Computed values

[r²SCAN+rVV10] Ba3SrMg2Si4O14 in Cm: electron density-of-states effective mass = 0.47 m₀, density of states effective mass of holes mdh = 10.40 m₀, minimum energy separation to the next conduction band for states near the CBM = 1.00 eV, smallest principal value of the conduction-band effective mass tensor = 0.46 m₀, effective electron mass mn* in the direction of largest mass = 0.53 m₀, abs(Ec↑ − Ec↓) = 0.00 eV
[r2SCAN] AgAuAl2O4 in P-6m2: electron density-of-states effective mass = 0.71 m₀, density of states effective mass of holes mdh = 3.88 m₀, minimum energy separation to the next conduction band for states near the CBM = 1.52 eV, smallest principal value of the conduction-band effective mass tensor = 0.29 m₀, effective electron mass mn* in the direction of largest mass = 1.18 m₀, abs(Ec↑ − Ec↓) = 0.00 eV
[r²SCAN+rVV10] Mg2GeO4 in Fd-3m: electron density-of-states effective mass = 0.35 m₀, density of states effective mass of holes mdh = 7.95 m₀, minimum energy separation to the next conduction band for states near the CBM = 1.47 eV, smallest principal value of the conduction-band effective mass tensor = 0.36 m₀, effective electron mass mn* in the direction of largest mass = 0.36 m₀, abs(Ec↑ − Ec↓) = 0.00 eV
[r2SCAN] RbCu2VS4 in Ama2: electron density-of-states effective mass = 7.06 m₀, density of states effective mass of holes mdh = 2.87 m₀, minimum energy separation to the next conduction band for states near the CBM = 0.00 eV, smallest principal value of the conduction-band effective mass tensor = 2.67 m₀, effective electron mass mn* in the direction of largest mass = 13.62 m₀, abs(Ec↑ − Ec↓) = 0.00 eV